Computed values

* Ho2S3 [C2/m]: r2SCAN+rVV10 enthalpy of formation -2.36 eV/atom
* TcHgF6 [P4/m]: r2SCAN meta-GGA r2SCAN saturation magnetization μ_0M_s 0.00 T